{"formula": "orthorhombic MgSn2O5", "sg": "#63", "case": "uniaxial ε_[010] = +2%, ε_⊥ = 0", "xc": "DFT (PBEsol)", "mean distance to the nearest neighbour [Å]": 2.036, "shortest distance from O to its first shell of neighbours [Å]": 1.998, "longest distance from O to its first shell of neighbours [Å]": 2.253}
{"formula": "HfAg3", "sg": "P63/mmc", "case": "on the lattice of HfPd3", "xc": "r2SCAN meta-GGA", "mean distance to the nearest neighbour [Å]": 2.808, "mean distance from the Ag site to its 12 nearest neighbours [Å]": 2.815}
{"formula": "trigonal GaAlN2", "sg": "#156", "case": "(10-10)-plane biaxial strain: -2.4%, cell clamped out of plane", "xc": "DFT (PBE)", "mean distance to the nearest neighbour [Å]": 1.893, "shortest distance from Al to its first shell of neighbours [Å]": 1.875, "longest distance from Al to its first shell of neighbours [Å]": 1.900}
{"formula": "GeTiO4", "sg": "P63mc", "case": "on the lattice of GeSiO4", "xc": "r2SCAN meta-GGA", "mean distance to the nearest neighbour [Å]": 1.640, "mean distance from the Ti site to its 4 nearest neighbours [Å]": 1.688}
{"formula": "orthorhombic Sc2Sb2SeSTe4", "sg": "#44", "case": "same cell size and shape as Ga2Sb2SeSTe4", "xc": "DFT (PBEsol)", "mean distance to the nearest neighbour [Å]": 2.837, "mean distance from the Sc site to its 6 nearest neighbours [Å]": 2.915}
{"formula": "GaIn2BP4", "sg": "Pm", "case": "+4.5% shear strain between [010] and [001]", "xc": "DFT (PBE)", "mean distance to the nearest neighbour [Å]": 2.223, "shortest distance from Ga to its first shell of neighbours [Å]": 2.352, "longest distance from Ga to its first shell of neighbours [Å]": 2.558}
{"formula": "Tl3Ga3Se4Te2", "case": "sheet", "xc": "DFT (PBE)", "mean distance to the nearest neighbour [Å]": 2.597, "height between the outermost atoms [Å]": 5.529, "lattice constant a [Å]": 4.106, "lattice constant b [Å]": 21.40, "mean distance from the Tl site to its 4 nearest neighbours [Å]": 2.805}
{"formula": "monoclinic silver chromium dioxide", "sg": "#12", "case": "(010)-plane biaxial strain: +1.5%, cell clamped out of plane", "xc": "DFT (PBEsol)", "mean distance to the nearest neighbour [Å]": 2.022, "shortest distance from Cr to its first shell of neighbours [Å]": 1.984, "longest distance from Cr to its first shell of neighbours [Å]": 1.990}
{"formula": "rhombohedral CoNiSi4", "sg": "#166", "case": "uniaxial ε_[0001] = -2.4%, ε_⊥ = 0", "xc": "DFT (PBE)", "mean distance to the nearest neighbour [Å]": 2.277, "shortest distance from Co to its first shell of neighbours [Å]": 2.232, "longest distance from Co to its first shell of neighbours [Å]": 2.328}
{"formula": "GeBi4Te7", "sg": "P-3m1", "case": "+4.5% shear strain between [1-100] and [0001]", "xc": "rev-vdW-DF2", "mean distance to the nearest neighbour [Å]": 3.054, "shortest distance from Ge to its first shell of neighbours [Å]": 2.983, "longest distance from Ge to its first shell of neighbours [Å]": 3.038}
{"formula": "Ga8Te3Se3S2", "sg": "P3m1", "xc": "PBE+D3(BJ)", "mean distance to the nearest neighbour [Å]": 2.487, "lattice constant a [Å]": 3.857, "lattice constant c [Å]": 32.13, "mean distance from the Ga site to its 4 nearest neighbours [Å]": 2.510}
{"formula": "TaMoS4", "case": "sheet, +1.5% in-plane biaxial strain", "xc": "DFT (PBEsol)", "mean distance to the nearest neighbour [Å]": 2.423, "height between the outermost atoms [Å]": 3.080, "shortest distance from S to its first shell of neighbours [Å]": 2.418, "longest distance from S to its first shell of neighbours [Å]": 2.461}
{"formula": "CuPt-ordered InGaSb2", "case": "(0001)-plane biaxial strain: +2.4%, cell clamped out of plane", "xc": "DFT (PBE)", "mean distance to the nearest neighbour [Å]": 2.778, "shortest distance from Sb to its first shell of neighbours [Å]": 2.717, "longest distance from Sb to its first shell of neighbours [Å]": 2.894}
{"formula": "thiospinel cobalt(II,III) sulfide", "case": "(110)-plane biaxial strain: +1.5%, cell clamped out of plane", "xc": "DFT (PBE)", "mean distance to the nearest neighbour [Å]": 2.188, "shortest distance from Co to its first shell of neighbours [Å]": 2.152, "longest distance from Co to its first shell of neighbours [Å]": 2.280}
{"formula": "carbon", "case": "sheet, uniaxial ΔL/L_0 = +2% along the in-plane direction orthogonal to a shortest lattice vector", "xc": "DFT (PBEsol)", "remark": "doubtful: the k-mesh, or the interpolation on it, may be too coarse", "mean distance to the nearest neighbour [Å]": 1.425, "shortest distance from C to its first shell of neighbours [Å]": 1.425, "longest distance from C to its first shell of neighbours [Å]": 1.446, "transverse strain in the plane [%]": -0.404}
{"formula": "trigonal HfMoCN", "sg": "#156", "case": "+4.5% [11-20]/[0001] shear strain", "xc": "DFT (PBE)", "mean distance to the nearest neighbour [Å]": 2.169, "shortest distance from N to its first shell of neighbours [Å]": 2.172, "longest distance from N to its first shell of neighbours [Å]": 2.369}
{"formula": "tetragonal HgBa2Ca2Pd3O8", "sg": "#123", "case": "same cell size and shape as HgBa2Ca2Cu3O8", "xc": "DFT (PBEsol)", "mean distance to the nearest neighbour [Å]": 2.115, "mean distance from the Pd site to its 4 nearest neighbours [Å]": 1.941}
{"formula": "hexagonal Ta2NbN3", "sg": "#174", "case": "(0001)-plane biaxial strain: -3.6%, cell clamped out of plane", "xc": "DFT (PBE)", "mean distance to the nearest neighbour [Å]": 2.043, "shortest distance from Ta to its first shell of neighbours [Å]": 2.001, "longest distance from Ta to its first shell of neighbours [Å]": 2.124}
{"formula": "tetragonal TiPd2Zn", "sg": "#123", "case": "(001)-plane biaxial strain: +3%, cell clamped out of plane", "xc": "DFT (PBEsol)", "mean distance to the nearest neighbour [Å]": 2.732, "shortest distance from Zn to its first shell of neighbours [Å]": 2.735, "longest distance from Zn to its first shell of neighbours [Å]": 2.808}
{"formula": "ZnBi2SnO6", "sg": "R3", "case": "+1.5% uniaxial strain along [11-20], other dimensions held", "xc": "DFT (PBEsol)", "mean distance to the nearest neighbour [Å]": 2.096, "shortest distance from O to its first shell of neighbours [Å]": 2.040, "longest distance from O to its first shell of neighbours [Å]": 2.520}
{"formula": "orthorhombic SnSiO4", "sg": "#51", "case": "same cell size and shape as GeSiO4", "xc": "r2SCAN meta-GGA", "mean distance to the nearest neighbour [Å]": 1.618, "mean distance from the Sn site to its 4 nearest neighbours [Å]": 1.796}
{"formula": "Ag3Cu2NiSn2", "sg": "Pm", "case": "-2.25% biaxial strain in the (001) plane, other dimensions held", "xc": "DFT (PBE)", "mean distance to the nearest neighbour [Å]": 2.726, "shortest distance from Cu to its first shell of neighbours [Å]": 2.670, "longest distance from Cu to its first shell of neighbours [Å]": 3.035}
{"formula": "monoclinic HfPtS2Se2", "sg": "#6", "case": "+4.5% [010]/[100] shear strain", "xc": "PBE+D3(BJ)", "mean distance to the nearest neighbour [Å]": 2.476, "shortest distance from S to its first shell of neighbours [Å]": 2.411, "longest distance from S to its first shell of neighbours [Å]": 2.581}
{"formula": "hexagonal ZrSSe", "sg": "#187", "case": "same cell size and shape as MoSSe", "xc": "PBE+D3(BJ)", "mean distance to the nearest neighbour [Å]": 2.562, "mean distance from the Zr site to its 6 nearest neighbours [Å]": 2.562}